Within LAK on r2SCAN geometries, an O atom (bonded to 3 Ga and 1 Zn; 2.60 Å from the defect) at an O vacancy (charge 0; the missing O was bonded to 2 Ga and 1 Zn; nearest metals Ga at 1.5 Å, Ga at 1.5 Å, Zn at 2.3 Å, Ga at 2.9 Å and Ga at 3.3 Å) in Ga-Zn-O in the amorphous phase (Ga:Zn at. ratio 2:1) (remark: such values missed their lab check; a learned potential made the glass) is found to have a quadrupole coupling C_Q of ¹⁷O of 4.11 MHz.

Within DFT-PBEsol, the band of the Mo-O stretch of O bonded to Mo (one mode per cell) at the reacting site after the step MoO2Cl2 → MoO2Cl* + Cl* on clean (101) surface of anatase TiO2 (in-plane cell area of 1.2 nm²) (remark: the product may have lower forms) is found to have a mean length of the stretching bonds of 1.673 Å.

Within one-shot HSE06 on r2SCAN+rVV10 orbitals and geometries, an unsupported 8-cation-layer Hf0.5Zr0.5O2 (100) slab cleaved from the tetragonal P42/nmc phase (indexed using lattice parameters 3.6, 3.6 and 5.2 Å, Hf planes alternating with Zr planes, 1 additional peroxidic O per 37 Å² on each of the two surfaces) (remark: not checked against measurements; it may have no barrier to the lower form; only metastable; the k-mesh can miss a band edge) is found to have an ionisation energy (face with the higher vacuum level) of 7.16 eV, an ionisation energy (face with the lower vacuum level) of 7.13 eV, an electron affinity (face with the higher vacuum level) of 2.11 eV, an electron affinity (face with the lower vacuum level) of 2.08 eV and a calculated band gap (counting any surface states) of 5.05 eV.

Within HISS, O-vacancy defect in an a-In-Al-O film composition of In:Al = 2:1 (atomic) (EF at the CBM, referenced to ½O2) (remark: a learned potential made the glass; not checked against measurements) is found to have a standard deviation over sites of the formation energy (charge +2) of 0.67 eV.

Brittle cleavage parallel to the (111) crystallographic plane of cubic BP (F-43m) (interlayer spacing 1.96 Å at the cut, B termination on one face and P on the other) was studied in DFT-r2SCAN (remark: may depend on the slab's thickness), where its rigid separation energy (rigidly separated, far apart) equals 5.677 J/m².

An O atom (bonded to 3 In at 2.05 to 2.09 Å) in In-Zn-O in the amorphous phase (In:Zn at. ratio 5:1) (defect-free quenched configuration #4) was studied in r2SCAN with semicore states (remark: such values missed their lab check; a learned potential made the glass), where its quadrupole coupling C_Q of ¹⁷O equals 4.99 MHz.

Within r2SCAN ΔSCF on r2SCAN+rVV10 geometries, a C atom (bonded to H, 2 C and Hf; one of 8 alike) of intact adsorbed Hf(MeCp)2Me(OMe) on ZrO2(-111) (monoclinic, hydroxylated, bridging OH at 4.5 nm⁻²) (θ = 0.75 nm⁻²) (remark: its lab check passed, but had no case like this) is found to have a core-level C 1s binding energy (from the vacuum level of the adsorbate-free surface, calibrated to one measured line) of 289.13 eV.

Within optB88-vdW//rev-vdW-DF2, Al(dmap)(CH3) adsorbed on Al-terminated Ni2Al3(10-11) (dmap: 1-dimethylamino-2-propoxide) (remark: the same calculation in rev-vdW-DF2 missed its lab check) is found to have a formation energy (against Al(s), CH4(g), H2O(g), NH3(g) and H2(g)) of 1.68 eV.

An O atom (bonded to 3 In and 1 Zn; 3.67 Å from the defect) at an O vacancy holding one H (charge -1; as H on metal; the missing O was bonded to 1 In and 3 Zn; nearest metals Zn at 1.8 Å, Zn at 2.0 Å, Zn at 2.2 Å, In at 2.7 Å and Zn at 3.0 Å) in In-Zn-O in the amorphous phase (In:Zn at. ratio 1:5) was studied in HSE06 on r2SCAN geometries (remark: such values missed their lab check; a learned potential made the glass; it may ionize in a larger cell; metals trap two of the electrons, and in HSE06 such forms are almost never as stable as charge +1; includes a lasting rearrangement of the glass), where its quadrupole coupling C_Q of ¹⁷O equals -2.49 MHz.

Zn on Ru's site in Ru2Al3 (I4/mmm) (rich limits set by the pure elements or spontaneous vacancies, ignoring other compounds) was studied in DFT-r2SCAN (remark: not checked against measurements), where its solution energy (Ru-rich, Zn from bulk Zn) equals 1.62 eV and its solution energy (Al-rich, Zn from bulk Zn) equals -0.30 eV.

Within r2SCAN+rVV10//rev-vdW-DF2, the reaction Si2H6* → 2 SiH3* on Co/Si-terminated CoSi(100) precovered with 1.9 (Cp) per nm² (1.56 nm² cell) (remark: not checked against measurements; it may split as it lands; the slab's lower magnetic state isn't used) is found to have a reaction energy (each species adsorbed separately) of -0.42 eV.

the surface reaction SiHCl3* → SiCl3* + H* over NiSi(111) (Ni/Si termination) at an acac coverage of 1.9 per nm² (1.54 nm² cell, acac: acetylacetonate) was studied in RPBE//rev-vdW-DF2 (remark: the clean surface's cell may differ in width), where its energy of the transition state less that on the clean surface, both relative to the gas equals 0.50 eV.